Computed values

r2SCAN+rVV10 run on RuCp2 adsorbed on Co(0001), with a full layer of H in fcc hollows, coverage 1.19 per nm², intact finished: nearest nonbonded approach of adsorbate H to surface Co = 2.99 angstrom